ωB97M-V//ωB97X-D3(BJ) predicts that the gas-phase dissociation MoOCl(OMe)⁻ → MoCl(OMe)⁻ + O (remark: not checked against measurements) has an energy change on dissociation at 0 K of 6.79 eV.
r2SCAN predicts that a Ga atom (bonded to 5 O; 3.60 Å from the defect) at interstitial H (charge -1; as H on metal; nearest metals Zn at 1.7 Å, In at 1.9 Å, Ga at 3.1 Å, Ga at 3.4 Å and Zn at 3.4 Å) in amorphous InGaZnO4 of low density (5.53 g/cm³) (remark: such values missed their lab check; a learned potential made the glass; usually not the lowest form at this charge) has a C_Q(⁷¹Ga) of 8.3 MHz and an electric field gradient asymmetry parameter of 0.87.
r2SCAN predicts that a Zn atom (bonded to 4 O; 3.60 Å from the defect) at interstitial H (charge -1; as a hydroxyl; nearest metals Ga at 2.4 Å, In at 2.7 Å, In at 2.9 Å, Zn at 2.9 Å and In at 3.1 Å) in a-InGaZnO (In:Ga:Zn = 2:1:1) (remark: not checked against measurements; a learned potential made the glass; the structure isn't a minimum in HSE06; it may ionize in a larger cell; metals trap two of the electrons, and in HSE06 such forms are almost never as stable as charge +1; includes a lasting rearrangement of the glass; without the cell's charged background, about 0.2 eV higher per unit of positive charge; with the core hole its sign may differ) has an initial-state ΔBE(Zn 1s) vs. the Zn mean in the defect-free film of 0.12 eV and an initial-state ΔBE(Zn 1s) vs. the same atom without the defect of -0.04 eV.
transition-state theory on rev-vdW-DF2//r²SCAN+rVV10 gives the reaction [C2H3O2]* + HfCl4 → Cl* + [C2H3O2]HfCl3 at a full inhibitor layer of acetic acid (bound by AcOH + OH* → C2H3O2* + H2O; 3.4 per nm²) on amorphous WO3 with 4.1 OH per nm² (a model of tungsten's native oxide) (1.46 nm² cell, gas at 10 Pa) (remark: not checked against measurements; an unconfirmed saddle; one patch of a glass that a learned potential made; with estimated vibrations) a log k (base 10, k in s⁻¹) for the surface reaction from the adsorbed state at 250 °C of -7.4.
r2SCAN gives interstitial Al in BN (space group F-43m) (charge +3) a d_NN(Al–N) of 1.73 Å, a bond-stretching force constant k between Al and its nearest N neighbor of 24.9 eV/Å², an interatomic distance r between Al and its 2nd–4th closest N atoms of 1.76 Å and an Al–N stretching force constant for the 2nd to 4th nearest N atoms of 21.1 eV/Å².
PBE0-D3(BJ) gives gaseous W(NtBu)2I2 a dipole moment of 3.69 D, an E_HOMO of -6.94 eV, a calculated ΔE_HOMO-LUMO of 4.58 eV, a zero-point vibrational energy of 669.7 kJ/mol, a standard entropy S° at 298 K of 600 J/(mol K) and a harmonic vibrational frequency of the most intense IR band of 1300 cm^-1.
r²SCAN+rVV10 gives the reaction [C4H8O]H* + HfCl4 → [C4H8O]HfCl3* + HCl at a full inhibitor layer of butanal (bound by butanal + H* → C4H9O*; 3.0 per nm²) on hydroxylated monoclinic ZrO2(-111), with 4.5 bridging OH per nm² (1.33 nm² cell) (remark: an unconfirmed saddle) a d(H–Cl) of the reacting pair at the TS of 1.44 Å, a d(Hf–O) of the reacting pair at the TS of 2.12 Å, a d(O–H) of the reacting pair at the TS of 1.38 Å and a d(Hf–Cl) of the reacting pair at the TS of 2.78 Å.
harmonic transition-state theory on rev-vdW-DF2 predicts that the reaction Al(CH3CH(CH2)CH3)2(iPr-amd)* → Al(CH3CH(CH2)CH3)(iPr-amd)* + CH3CH(CH2)CH3* on Al-terminated θ-CuAl2(001) (iPr-amd: N,N'-diisopropylacetamidinate) (remark: this method missed its lab check on barriers) has a log10 of the rate constant of the forward reaction in s⁻¹ at 200 °C of 1.4, a log10 of the rate constant of the forward reaction in s⁻¹ at 300 °C of 3.2, a log10 of the rate constant of the forward reaction in s⁻¹ at 400 °C of 4.4, a common logarithm of the rate constant of the back reaction in s⁻¹ per site, at 300 °C and unit coverages of -0.1 and a log10 of the probability of reaction per surface impingement from the gas at 300 °C of -6.3.
PBEsol ΔSCF on r²SCAN+rVV10 geometries predicts that a surface O atom (bonded to 2 Si, and to Hf of the adsorbate; 0.7 Å below the adsorbate-free surface's top heavy atom) beside intact adsorbed Hf(MeCp)2Me(OMe) on dehydrated amorphous SiO2 surface exposing strained silicon atoms and bearing 1.4 free OH groups per square nanometer (surface coverage 0.69 nm⁻²) (remark: its lab check passed, but had no case like this; one small patch, and a learned potential made the glass; the surface is metastable, as it has a lower form) has an O 1s binding energy (referenced to the vacuum level of the adsorbate-free surface, calibrated to one measured line) of 536.98 eV and an O 1s CLS relative to the substrate component of -1.19 eV.
LAK on r²SCAN geometries predicts that an H atom (neighbours Zn at 1.67 Å (which has 4 O); nearest O at 2.22 and 2.55 Å) with the most spin in its sphere at interstitial H (charge 0; as H on metal; nearest metals Zn at 1.7 Å, Zn at 2.3 Å, Ga at 2.9 Å, Ga at 3.2 Å and Ga at 3.3 Å) in a-InGaZnO (In:Ga:Zn = 3:2:1) (remark: a learned potential made the glass; the structure isn't a minimum in HSE06; this form is never the stable one in HSE06) has a one-third of the trace of the ¹H hyperfine tensor of 802 MHz, a weakest principal hyperfine coupling to the hydrogen-1 nucleus of 799 MHz, a principal hyperfine parameter A_ii of ¹H (second largest in magnitude) of 802 MHz and an A_max(¹H) (hyperfine principal value of largest magnitude) of 805 MHz.
rev-vdW-DF2 gives adsorbed HCN on β-phase Mo2N(001) with a mixed Mo–N termination (remark: this method missed its lab check) an adsorption energy E_ads (negative = bound) of -2.39 eV and an E_form (ref. CH4(g), NH3(g), H2(g)) of 0.82 eV.
ωB97M-V//ωB97X-D3(BJ) gives dissociative electron ionisation of an isolated BO(OH) molecule into BO⁺, neutral OH and 2 outgoing electrons (remark: not checked against measurements) a 0 K thermochemical threshold energy of 19.18 eV.